DFT results

1. RuCuZn2, (110)-oriented film, t ≈ 8 Å, outermost Cu atoms replaced with Ni: HSE DOS near EF (about ±0.2 eV) 0.500 states/eV per atom
2. orthorhombic Nb8As3P5 (No. 35), neutral phosphorus on the arsenic site (site 1 of 2), relative to the pure elements, supercell of 32 atoms: GGA-PBEsol E_form -0.78 eV
3. monoclinic In3Al2P3Sb2 (No. 8), phosphorus-site germanium (site 3 of 3), 1-in-9 replacement: r²SCAN-L calculated largest energy gap near the Fermi level 0.674 eV, calculated ε(lowest unoccupied) − ε(highest occupied) 0.000 eV
4. Sc2Hf3ZrAl6 (Imm2): GGA-PBEsol DOS near EF (about ±0.4 eV) 0.764 states/eV per atom, mixing energy relative to ScZr2Al3 and ScHf2Al3 in the Imma structure 2.145 meV per atom